Simulation summary

According to GFN1-xTB (tight binding), SnSi₅C₆ (P3m1, no. 156) (P = 3 GPa) (remark: without LO-TO splitting) has a highest optical phonon frequency at Γ of 899 cm-1.
According to HSEsol, a two-dimensional structure of CdSnSSe has a computed VBM–CBM gap of 1.00 eV.